tetragonal Al2In2Ba (space group I4/mmm, No. 139) by r2SCAN -> volume 26.6 Å³ per atom